Compound  Symmetry  System  Method  Remark  Result
SrCa2Al  P4/mmm  neutral Al vacancy, 32-atom cell  BEEF-vdW  -  DOS near EF (about ±0.4 eV) 0.975 states/eV per atom
Ca3SiO  Imma, No. 74  Se dopant on a Si site, substitution level 1/6  r2SCAN  -  substitution energy -0.68 eV
VCo3Si5  I-4m2, No. 119  Ni dopant on a Co site (next to 8 Si), substitution level 1/12  AM05  -  DOS near EF (about ±0.4 eV) 0.341 states/eV per atom
monoclinic Ga2Se3  -  Ir dopant on a Ga site (site 1 of 2), substitution level 1/12  HSE06  -  a 6.758 angstrom; unit-cell edge length b 11.75 angstrom; c-axis length 6.644 angstrom; mean dopant–neighbour distance over the 4 closest atoms 2.393 angstrom; relative variation of the volume per atom -1.214 %
Y2HfIrSi2  P-4m2, No. 115  -  r2SCAN  -  atomic volume 20.1 Å³ per atom
ZrHgS2  R-3m, No. 166  -  PBEsol  -  calculated HOMO-LUMO energy gap ΔEHL 0.017 eV
TiNbZnSn  Pmmm, No. 47  Sb dopant on a Sn site, substitution level 1/8  PET-OMat-S (machine-learned potential)  -  substitution energy 0.16 eV
Pb3Sn3SeTe5(1 1 0)  P2/m, No. 10  7.7 Å thick film  r2SCAN  -  E_vac − E_CBM 4.06 eV
Mg2IrInO6  R3  neutral Mg vacancy (site 2 of 2), 40-atom cell, from the pure elements  r2SCAN  not the ground state; doubtful  E_form 6.00 eV
Sr2Rh3AgSb4  P-4m2, No. 115  Ru dopant on a Rh site (4-fold site), Ru doping level: 16.7%  PBEsol  -  DOS near EF (about ±0.4 eV) 0.598 states/eV per atom; spin polarization near the Fermi level -0.74 %; largest on-site spin moment 0.189 Bohr magnetons
Sn2AsTe  P-3m1, No. 164  neutral vacancy on the Sn sublattice (next to 6 As), 36-atom cell, μi = μi(pure element)  BEEF-vdW  doubtful: it includes the strain energy of another functional's geometry  E_form 0.69 eV
Na2H2Cl3F  Pm, No. 6  -  r2SCAN  -  ΔE_mix vs. Pnnm NaHF2 and Pnnm NaHCl2 24.50 meV atom⁻¹